[PBE0] CaMnSiO5 in C2/c: theoretical least direct gap = 4.24 eV, density = 3.90 g/cm³, energy above competing phases = 22 meV/atom
[DFT-HSE06] titanium dioxide in Pmmn: theoretical least direct gap = 4.77 eV, density = 3.62 g/cm³, energy above competing phases = 67 meV/atom; vs experiment: TiO2 (anatase, I41/amd): smallest direct gap 3.5 eV; TiO2 (rutile, P42/mnm): density 4.23 g/cm³ (natural mineral)
[DFT-HSE06] RbCdAs in P4/nmm: theoretical least direct gap = 0.81 eV
[r2SCAN+U] Bi2Ni6O9 in P-3: theoretical least direct gap = 2.08 eV